Computed values

When Cd3ZnS3Te (Pm, monoclinic) (ε_biax = -0.5% in the (010) plane) is calculated with DFT-PBEsol, the volume is 25.3 Å³/atom.
We ran DFT (r2SCAN) on FeIr3 (P4/mmm) (+2.25% biaxial strain in the (001) plane) and found that its volume is 14.1 Å³/atom.
We ran optB88-vdW on the Fe-Pb compound Fe5Pb (P-3m1, trigonal) and found that its volume is 13.6 Å³/atom.
We ran r2SCAN+rVV10 on VWS2Se2 (Cm) and found that its volume is 18.8 Å³/atom.
When H6O2ICl (R3m, rhombohedral) is calculated with rVV10, the volume is 13.8 Å³/atom.
We ran r2SCAN+D3(BJ)-ATM on the La-Pd-Ag compound LaPdAg2 (R3m, rhombohedral) and found that its volume is 22.1 Å³/atom.
When IrRh2Pt (I-4m2) is calculated with SevenNet-l3i5 (machine-learned potential), the volume is 14.7 Å³/atom.
When Rb3CdH5 (I4/mcm) is calculated with DFT-PBEsol, the volume is 20.6 Å³/atom.
We ran r2SCAN+rVV10+SOC on the Ir-Ti-Al compound Ir2TiAl4 (R-3m, rhombohedral) and found that its volume is 15.2 Å³/atom.
When the Ti-Ru compound TiRu5 (Cmmm, orthorhombic) is calculated with hybrid DFT (HSE06), the volume is 13.8 Å³/atom.
We ran TM on LuSi2NbO8 (I-4m2) and found that its volume is 11.0 Å³/atom.
We ran DFT (LDA) on cesium hexachloroantimonate (R-3, rhombohedral) (ε_biax = -1.2% in the (0001) plane) and found that its volume is 26.1 Å³/atom.